Simulation summary

FrCeSe2 [R-3m] | r2SCAN+rVV10 | electron DOS effective mass: 4.0 m_e | Nc at 300 K: 2e+20 per cm³ | splitting between the lowest CB and the next like-spin CB: 0.00 eV | density-of-states mass md* for holes: 26 m_e | effective valence band density of states (300 K): 3.2e+21 per cm³ | energy separation to the next valence band of the same spin: 1.53 eV
CaF2 (calcium fluoride) [P42/mnm] | r²SCAN | enthalpy of formation: -4.16 eV/atom [expt.: CaF2 (fluorite, Fm-3m): formation enthalpy -1228 kJ/mol (298.15 K)]
Ag4GaAl [P-1] | r²SCAN | Ag 4d orbital occupancy per atom: 9.8 | EF-referenced center of mass of the occupied Ag 4d partial DOS: -5.35 eV | Ga 4s orbital occupancy per atom: 1.3 | EF-referenced center of mass of the occupied Ga 4s partial DOS: -6.45 eV | Ga 4p orbital occupancy per atom: 2.5 | EF-referenced center of mass of the occupied Ga 4p partial DOS: -3.72 eV
CuF2 (cupric fluoride) [P42/mnm] | r2SCAN+U | net spin moment: 0.00 Bohr magnetons per atom
Ba6InGe2 [Immm] | r²SCAN | enthalpy of formation: -0.51 eV/atom
melilite-type Eu2Be2SiO7 | r2SCAN shifted to the HSE06 gap | optical absorption edge at 1 μm⁻¹ (direct transitions only): 3.43 eV | theoretical offset of the absorption onset above the band gap: 0.11 eV | optical absorption edge at 10 μm⁻¹ (direct transitions only): 3.57 eV | direct contribution to the absorption coefficient at 589 nm: 0.00 per μm | maximum theoretical PV efficiency for a 0.5-micrometer-thick absorber (direct absorption only): 1.5 %
RhPdCu [P4/nmm] | r²SCAN | theoretical energy band gap: 0.00 eV
MnCo4Ga3 [Pmmm] | r²SCAN (remark: metallic, and in good metals electrons carry most of the heat) | κe at 300 K (Wiedemann–Franz, PBEsol): 39 W/(m·K) | ratio of bulk to shear moduli (K/G): 1.80 | longitudinal wave speed cL: 5.78 km s⁻¹ | sound velocity vT (shear mode): 3.27 km s⁻¹ | mean sound velocity vm: 3.63 km s⁻¹ | Debye temperature θD: 476 K | minimum lattice contribution to the thermal conductivity: 1.3 W/(m·K)
PbThF6 [P2/c] | r2SCAN+rVV10 shifted to the HSE06 gap | optical absorption edge at 1 μm⁻¹ (direct transitions only): 7.32 eV | theoretical offset of the absorption onset above the band gap: 0.18 eV | optical absorption edge at 10 μm⁻¹ (direct transitions only): 7.47 eV | direct contribution to the absorption coefficient at 589 nm: 0.00 per μm | maximum theoretical PV efficiency for a 0.5-micrometer-thick absorber (direct absorption only): 0.0 %
BiP5O14 [Pnma] | r²SCAN | average atomic basin volume of bismuth from Bader analysis: 16.3 Å³ | average atomic basin volume of phosphorus from Bader analysis: 2.9 Å³ | average atomic basin volume of oxygen from Bader analysis: 16.0 Å³
Bi4SnS7 [P-3m1] | r2SCAN shifted to the HSE06 gap + spin-orbit coupling | zero-frequency electronic refractive index: 4.14 | high-frequency relative permittivity: 17.2 | real refractive index (589 nm): 4.73 | long-wavelength birefringence: 0.338 | birefringence Δn at 589 nm: 0.137 | optical absorption edge at 1 μm⁻¹ (direct transitions only): 0.76 eV
Ba2CaO2Cl2 [I4/mmm] | r2SCAN shifted to the HSE06 gap | zero-frequency electronic refractive index: 1.82 | high-frequency relative permittivity: 3.31 | real refractive index (589 nm): 1.85 | long-wavelength birefringence: 0.017 | birefringence Δn at 589 nm: 0.020 | constringence: 41
ScMg [Pmmn] | r²SCAN | enthalpy of formation: -0.03 eV/atom
WMoSeS3 [P-6m2] | HSE | theoretical energy band gap: 1.13 eV
La2Ag3Zn [Pmm2] | r²SCAN | D(EF): 0.67 per eV per atom
ZrIrSn [P-62c] | r²SCAN | ε1 at 633 nm: 16 | imaginary permittivity ε″ at 633 nm: 25